DFT results

crystal & space group & method & atomic volume [Å^3/atom] \\
\hline
VMo2 & I4/mmm & SCAN+rVV10 & 14.7 \\
MnGaSi & I4/mmm, tetragonal & SG4 & 13.2 \\